With PBEsol on HSE06 geometries, we obtain for a substitutional platinum impurity at the tin site (Pt$_{Sn}$) in tetragonal rutile SnO$_{2}$ (charge +1, spin 1/2, about D2h symmetry, nucleus: Sn with 6 O at 2.06 to 2.07 Å, 5.87 Å from the atom with the most spin, mean of 4 alike) (remark: the isotropic part lacks core polarization) a Fermi contact term of the ¹¹⁹Sn hyperfine interaction of 4.08 MHz and an anisotropic part (A∥ − a)/2 of the ¹¹⁹Sn hyperfine interaction of -0.05 MHz.